First-principles data

r2SCAN+rVV10 gives Pt3Se4Te2 (P3m1) (remark: doubtful: it includes the strain energy of another functional's geometry) an enthalpy of formation of -0.42 eV per atom.
MACE-MPA-0 (machine-learned potential) gives HfCuSn (P63mc) (remark: without LO-TO splitting) a highest Γ-point phonon frequency of 207 cm-1.
v2-sregTM gives Ru4Nb5Hf3 (I4/mmm) an electronic density of states near the Fermi level (within about 0.4 eV) of 0.772 states/eV per atom.
PET-MAD-S 1.6 (machine-learned potential) gives Au2RhSc (P4/mmm) (+3% axial strain in the [110] direction) (remark: without LO-TO splitting) a highest Γ-point phonon frequency of 219 cm-1.
HSE06+D3 predicts that ScSeF (C2/m) (remark: without LO-TO splitting) has a highest Γ-point phonon frequency of 384 cm-1.
vdW-DF-cx gives IrSc4Mg3 (P4/mmm) (remark: doubtful) a maximum local spin moment of 0.001 μ_B.
PET-OMat-S (machine-learned potential) predicts that Al2CuAsS2 (I-4m2) has a bulk modulus K of 75 GPa.
PET-MAD-S 1.6 (machine-learned potential) predicts that ordered Mg0.5Zn0.5Sc2O4 (R3m) has an average volume per atom of 11.8 A^3/atom.
MACE-MPA-0 (machine-learned potential) predicts that Cs3H2F (Immm) (external pressure of 1.5 GPa) (remark: without LO-TO splitting) has a highest Γ-point phonon frequency of 628 cm-1.
PBEsol gives Zn3Mg3GeO8 (C2/m) an enthalpy of formation of -2.03 eV per atom.
r²SCAN predicts that TaO2 (tantalum dioxide) (P42/mnm) (using the VO2 cell parameters) has a wavenumber of the lowest-lying optical phonon at the Brillouin zone centre (negative if imaginary) of -256.5 cm-1.
PBEsol gives Zn5HgS6 (C222) a directionally averaged hole effective mass (harmonic mean) of 0.362 m_0, a modulus of rigidity (Hill average) of 30.24 GPa, an E_VRH of 80.02 GPa, a Poisson's ratio (Hill) of 0.323 and a longitudinal sound velocity vl (polycrystalline) of 4.834 km/s.
PBEsol predicts that In3GaP3Sb (R3m) (+3% uniaxial strain along [1-100], other dimensions held) has a strain energy per atom of 7.811 meV/atom and a uniaxial stress (tension positive) of 3.150 GPa.
HISS gives Lu2AsBi (R-3m) (+2.4% biaxial strain in the (0001) plane, other dimensions held) a theoretical Eg of 0.00 eV.
LDA predicts that NbGa (Cmmm) has an electronic density of states near the Fermi level (within about 0.2 eV) of 0.450 states/eV per atom, an average electron speed at the Fermi level of 5.414 10⁵ m/s, a free-carrier plasma energy averaged over all directions of 5.489 eV and a ρ0λ averaged over transport directions of 10.74 10⁻¹⁶ Ω m².
HSE06 predicts that Bi3Cs3Te2SSe3 (Cm) has a theoretical Eg of 1.58 eV.